{"compound": "wurtzite Ga0.75Sc0.25N with B on 8.33% of the cation sites", "system": "stress-free, one quasi-random Ga32Sc12B4N48 cell, uniform polarization reversal through the layered hexagonal structure", "method": "DFT-PBEsol", "remark": "not checked against measurements", "polarisation switching barrier [meV per formula unit]": 236.6, "energy of the switched state relative to the initial state, with the dopant sites unchanged [meV per formula unit]": 1.2}